DFT results

formula & theory & remark & result \\
\hline
LuB2 on ZnO(000-1) & r2SCAN with HSE06 band edges & this method failed its lab check & E$_c$ − E$_F$ at the interface -0.48 eV; E$_F$ − E$_v$ at the interface 2.98 eV \\
tetragonal Mo$_2$B(001)/tetragonal ZnIn$_2$Se$_4$(100) & r2SCAN+rVV10 with HSE06 band edges & this method failed a lab check: a barrier's change between two metals on one substrate & E$_c$ − E$_F$ at the interface 0.42 eV; E$_F$ − E$_v$ at the interface 1.39 eV \\
rhombohedral PdCoO$_2$(01$\bar{1}$2)/rhombohedral TlBiTe$_2$(11$\bar{2}$0) & r2SCAN+rVV10 & - & d$_{min}$ (film–substrate) 2.39 Å; interface dipole potential 0.50 eV \\
orthorhombic PtGe$_2$(110)/cubic SrTiO$_3$(100) & r2SCAN+rVV10 & - & d$_{min}$ (film–substrate) 1.88 Å; interface dipole potential 2.85 eV \\